Computed values

compound	system	theory	remark	result
In-Ga-O in the amorphous phase (In:Ga at. ratio 2:1)	O atom (bonded to 1 In and 2 Ga; 3.35 Å from the defect) at interstitial H (charge +1; as a hydroxyl; nearest metals Ga at 2.6 Å, In at 2.7 Å, In at 2.8 Å, In at 2.8 Å and Ga at 3.1 Å)	DFT (r2SCAN)	such values missed their lab check; a learned potential made the glass	quadrupole coupling C_Q of ¹⁷O 6.09 MHz; field-gradient asymmetry η 0.48
In-Zn-O in the amorphous phase (In:Zn at. ratio 5:1)	O atom (bonded to 3 In; to 4 In without the defect; 3.34 Å from the defect) at interstitial H (charge -1; as a hydroxyl; nearest metals Zn at 2.4 Å, In at 2.6 Å, In at 2.9 Å, In at 3.0 Å and In at 3.0 Å)	LAK on r²SCAN geometries	such values missed their lab check; a learned potential made the glass; the structure isn't a minimum in HSE06; it may ionize in a larger cell; metals trap two of the electrons, and in HSE06 such forms are almost never as stable as charge +1; includes a lasting rearrangement of the glass	quadrupole coupling C_Q of ¹⁷O 2.38 MHz
amorphous indium gallium zinc oxide with an atomic ratio of In:Ga:Zn = 3:1:1	O atom (bonded to 2 In and 1 Ga at 1.86 to 2.08 Å), defect-free, melt-quenched sample 7	LAK on r²SCAN geometries	such values missed their lab check; a learned potential made the glass	quadrupole coupling C_Q of ¹⁷O 5.87 MHz
Ga-Zn-O in the amorphous phase (Ga:Zn at. ratio 2:1)	O atom (bonded to 2 Ga and 1 Zn; 3.63 Å from the defect) at an O vacancy holding two H (charge +2; as one H on metal and a hydroxyl; the missing O was bonded to 2 Ga and 1 Zn; nearest metals Ga at 1.7 Å, Zn at 2.0 Å, Ga at 2.5 Å, Zn at 2.9 Å and Ga at 3.1 Å)	LAK on r²SCAN geometries	such values missed their lab check; a learned potential made the glass; includes a lasting rearrangement of the glass	quadrupole coupling C_Q of ¹⁷O 5.67 MHz
In-Zn-O in the amorphous phase (In:Zn at. ratio 2:1)	O atom (bonded to 2 In and 2 Zn; 3.75 Å from the defect) at interstitial H (charge +1; as a hydroxyl; nearest metals Zn at 2.4 Å, Zn at 2.5 Å, Zn at 2.5 Å, In at 2.8 Å and Zn at 2.9 Å)	HSE06 on r²SCAN geometries	such values missed their lab check; a learned potential made the glass	quadrupole coupling C_Q of ¹⁷O 1.73 MHz
amorphous indium gallium zinc oxide with an atomic ratio of In:Ga:Zn = 2:1:2	O atom (bonded to 1 In and 3 Zn; 3.99 Å from the defect) at interstitial H (charge +1; as a hydroxyl; nearest metals Zn at 2.5 Å, In at 2.7 Å, Zn at 2.7 Å, In at 2.8 Å and In at 3.5 Å)	LAK on r²SCAN geometries	such values missed their lab check; a learned potential made the glass; includes a lasting rearrangement of the glass	quadrupole coupling C_Q of ¹⁷O 2.67 MHz
amorphous In-Zn oxide (In:Zn = 1:5)	O atom (bonded to 4 Zn; 2.97 Å from the defect) (the lower in coupling of 2 such) at an O vacancy holding one H (charge +1; as H on metal; the missing O was bonded to 4 Zn; nearest metals Zn at 1.9 Å, Zn at 2.0 Å, Zn at 2.0 Å, Zn at 2.6 Å and In at 3.0 Å)	LAK on r²SCAN geometries	such values missed their lab check; a learned potential made the glass; the sign means little, as η is near 1	quadrupole coupling C_Q of ¹⁷O -1.40 MHz
InGaZnO4 quenched into the amorphous state at 270 K ps⁻¹	O atom (bonded to 2 Ga and 1 Zn; 2.05 Å from the defect) at interstitial H (charge +1; as a hydroxyl; nearest metals Zn at 2.6 Å, In at 2.6 Å, In at 2.7 Å, Zn at 2.9 Å and Ga at 3.2 Å)	DFT (r2SCAN)	such values missed their lab check; a learned potential made the glass; includes a lasting rearrangement of the glass; the sign means little, as η is near 1	quadrupole coupling C_Q of ¹⁷O 4.22 MHz; field-gradient asymmetry η 0.91
In-Ga-O in the amorphous phase (In:Ga at. ratio 1:2)	O atom (bonded to 2 In and 1 Ga at 1.82 to 2.20 Å), defect-free, melt-quenched sample 7	LAK on r²SCAN geometries	such values missed their lab check; a learned potential made the glass	quadrupole coupling C_Q of ¹⁷O 5.21 MHz
amorphous indium gallium zinc oxide with an atomic ratio of In:Ga:Zn = 1:4:1	O atom (neighbours Ga at 1.86 Å (which has 4 O), Ga at 1.96 Å (3 O), In at 2.14 Å (6 O); 2.28 Å from the defect) at an O vacancy (charge 0; the missing O was bonded to 3 Ga; nearest metals Ga at 1.2 Å, Ga at 1.7 Å, Ga at 3.0 Å, Zn at 3.1 Å and Ga at 3.5 Å)	HSE06 on r²SCAN geometries	such values missed their lab check; a learned potential made the glass	quadrupole coupling C_Q of ¹⁷O 5.71 MHz; field-gradient asymmetry η 0.62
amorphous In-Ga oxide (In:Ga = 3:1)	O atom (bonded to 2 In and 1 Ga; to 2 In and 2 Ga without the defect; 2.48 Å from the defect) at an O vacancy with one H 3.7 Å away (charge -1; as H on metal; the missing O was bonded to 2 In and 1 Ga; the metals nearest to the vacant site are In at 2.0 Å, In at 2.0 Å, In at 3.4 Å, In at 3.4 Å and In at 3.5 Å)	LAK on r²SCAN geometries	such values missed their lab check; a learned potential made the glass; metals trap two of the electrons, and in HSE06 such forms are almost never as stable as charge +1	quadrupole coupling C_Q of ¹⁷O 4.14 MHz
amorphous indium gallium zinc oxide with an atomic ratio of In:Ga:Zn = 5:1:3	O atom (bonded to 4 In; to 3 In without the defect; 3.59 Å from the defect) at an O vacancy holding one H (charge -1; as H on metal; the missing O was bonded to 3 In and 1 Zn; nearest metals In at 2.0 Å, In at 2.0 Å, Zn at 2.3 Å, In at 2.5 Å and In at 3.7 Å)	LAK on r²SCAN geometries	such values missed their lab check; a learned potential made the glass; it may ionize in a larger cell; metals trap two of the electrons, and in HSE06 such forms are almost never as stable as charge +1	quadrupole coupling C_Q of ¹⁷O 2.83 MHz
In-Zn-O in the amorphous phase (In:Zn at. ratio 1:1)	O atom (of a hydroxyl; neighbours Zn at 2.05 Å (which has 5 O), Zn at 2.05 Å (4 O); H at 0.974 Å; 0.97 Å from the defect) at interstitial H (charge -1; as a hydroxyl; nearest metals Zn at 2.5 Å, Zn at 2.7 Å, In at 2.8 Å, In at 2.8 Å and In at 3.0 Å)	LAK on r²SCAN geometries	such values missed their lab check; a learned potential made the glass; it may ionize in a larger cell; metals trap two of the electrons, and in HSE06 such forms are almost never as stable as charge +1	quadrupole coupling C_Q of ¹⁷O -6.54 MHz; field-gradient asymmetry η 0.23
amorphous In-Ga-Zn oxide (In:Ga:Zn = 10:1:1)	O atom (bonded to 4 In at 2.13 to 2.30 Å), defect-free, quenched sample 5	LAK on r²SCAN geometries	such values missed their lab check; a learned potential made the glass	quadrupole coupling C_Q of ¹⁷O -2.20 MHz
Ga-Zn-O in the amorphous phase (Ga:Zn at. ratio 1:1)	O atom (bonded to 2 Ga and 1 Zn at 1.83 to 1.93 Å), defect-free, melt-quenched sample 3	LAK on r²SCAN geometries	such values missed their lab check; a learned potential made the glass	quadrupole coupling C_Q of ¹⁷O 5.75 MHz
amorphous Ga2O3	O atom (bonded to 3 Ga; 2.85 Å from the defect) at an O vacancy (charge +2; the missing O was bonded to 3 Ga; nearest metals Ga at 2.0 Å, Ga at 2.2 Å, Ga at 2.6 Å, Ga at 3.1 Å and Ga at 3.4 Å)	HSE06 on r²SCAN geometries	such values missed their lab check; a learned potential made the glass	quadrupole coupling C_Q of ¹⁷O 4.96 MHz